First-principles data

## gas-phase dissociation GeH2(OMe)⁻ → GeH(OMe)⁻ + H
ωB97M-V//ωB97X-D3(BJ) results
remark: not checked against measurements
dissociation energy at 0 K: 2.98 eV

## gas-phase dissociation Ga(allyl)2⁺ → Ga(allyl)⁺ + allyl
ωB97M-V//ωB97X-D3(BJ) results
remark: not checked against measurements
dissociation energy at 0 K: 1.90 eV

## gas-phase dissociation AlH3(py)⁻ → AlH3⁻ + pyridine, py: pyridine
ωB97M-V//ωB97X-D3(BJ) results
remark: not checked against measurements
dissociation energy at 0 K: 1.80 eV

## gas-phase dissociation HMe-amd⁺ → CH3NHCNCH3⁺ + CH3, parent molecule: N,N'-dimethylacetamidine
ωB97M-V//ωB97X-D3(BJ) results
remark: not checked against measurements
dissociation energy at 0 K: 1.63 eV

## gas-phase fragmentation reaction [AlCl₃(NH₃)]⁺ → [NH₃]⁺ + AlCl₃
ωB97M-V//ωB97X-D3(BJ) results
remark: not checked against measurements
dissociation energy at 0 K: 1.39 eV

## gas-phase dissociation V(OMe)3⁺ → V(OMe)2⁺ + OCH3
ωB97M-V//ωB97X-D3(BJ) results
remark: not checked against measurements
dissociation energy at 0 K: 3.67 eV

## gas-phase fragmentation [MoOBr₄]⁺ (rearranged structure) → [MoOBr₃]⁺ + Br
ωB97M-V//ωB97X-D3(BJ) results
remark: not checked against measurements
dissociation energy at 0 K: 0.42 eV

## the gas-phase dissociation GaF3(py)⁻ → GaF2(py) + F⁻, py: pyridine
ωB97M-V//ωB97X-D3(BJ) results
remark: not checked against measurements
dissociation energy at 0 K: 3.57 eV

## gas-phase dissociation CF3OCF=CF2⁺ → CF3OCCF2⁺ + F, parent molecule: perfluoro(methyl vinyl ether)
ωB97M-V//ωB97X-D3(BJ) results
remark: not checked against measurements
dissociation energy at 0 K: 4.73 eV

## the gas-phase dissociation BH2(NMe3)⁺ → BH(NMe3) + H⁺
ωB97M-V//ωB97X-D3(BJ) results
remark: not checked against measurements; a ground state's spin is unsure
dissociation energy at 0 K: 12.47 eV

## gas-phase dissociation AlMe(OSiMe3)⁺ (rearranged) → AlMe + OSiMe3⁺ (rearranged)
ωB97M-V//ωB97X-D3(BJ) results
remark: not checked against measurements
dissociation energy at 0 K: 3.98 eV

## the gas-phase dissociation RhCp(CO)(NCMe)⁻ (rearranged) → Rh(CO)(NCMe) + Cp⁻, NCMe: acetonitrile
ωB97M-V//ωB97X-D3(BJ) results
remark: not checked against measurements
dissociation energy at 0 K: 1.64 eV